When the N-O pair (interstitial N and interstitial O) in RuAl in Pm-3m (CsCl type structure, 108-site supercell, 2.42 Å apart, sharing 1 host neighbour, N beside 2 Al and 4 Ru, O beside 2 Al and 2 Ru) is calculated with r2SCAN meta-GGA, the change in relaxation volume upon pair formation is 0.8 Å^3, the maximum displacement d_max of the host atoms is 0.38 Å, the partial charge on nitrogen from Bader analysis is -1.66 e, the shortest N-Al interatomic distance is 1.81 Å, the partial charge on oxygen from Bader analysis is -1.39 e and the shortest O-Al interatomic distance is 1.77 Å.